- monoclinic HfGe₂ (hafnium digermanide) [C2/c, No. 15], Ga on the Ge site (Ga_Ge) (6-fold site), site fraction 1/20: r2SCAN meta-GGA unit-cell parameter a 3.776 angstrom, cell length b 15.04 angstrom, unit cell dimension c 3.751 angstrom, average nearest-neighbor distance at the 6-coordinate dopant site 2.692 angstrom, ΔV/V (per-atom volumes) -0.191 %
- tetragonal Ta₃Nb₄ [I4/mmm, No. 139], W on the Ta site (W_Ta) (site 1 of 2), site fraction 1/15: r2SCAN meta-GGA DOS near E_F (about ±0.4 eV) 1.303 states/eV per atom
- RhPd, (0001) thin film, thickness ≈ 9 Å, indexed as {0001} in the underlying hexagonal cell, Li substituted for the outermost Pd: r2SCAN meta-GGA E_vac − E_F 3.53 eV
- orthorhombic ZnSiO₃ (zinc metasilicate) [Ibam, No. 72]: r2SCAN meta-GGA calculated largest E_g near the Fermi energy 4.003 eV, calculated energy separation between the highest filled and lowest empty states 4.003 eV